crystal	case	functional	remark	Bader charge of Hf (ground state) [e]	Bader charge of Hf (with the core hole, counting its charge) [e]
amorphous HfO2 with 6.7 F atoms/nm²	surface Hf atom (bonded to 5 O and F, and to Cl of the adsorbate; 3.3 Å below the adsorbate-free surface's top heavy atom) beside intact adsorbed BCl3, coverage 0.84 per nm²	r²SCAN on r²SCAN+rVV10 geometries	one small patch, and a learned potential made the glass; the surface is metastable, as it has a lower form	2.63	2.75